DFT results

Within r2SCAN+rVV10, RhGa3P2 in Cm is found to have a signed distance to the hull of all other phases (positive above) of 64 meV per atom, an E_coh of 4.20 eV atom⁻¹ and an electronic density of states at the Fermi level N(E_F) of 0.12 per eV per atom.